Calculated properties

Q: What does HSEsol give for Na2ThSb2 (P-3m1)?
A: The mean electron mass is 0.51 m_e.

Task: estimate the HSE06 result for RbTlSc2Se4 (P-6m2, hexagonal).
Answer: density 5.374 g/cm³, mean distance to the nearest neighbour 2.888 Å, lattice constant a 3.986 Å, lattice constant c 15.62 Å and mean distance from the Se site to its 3 nearest neighbours 2.737 Å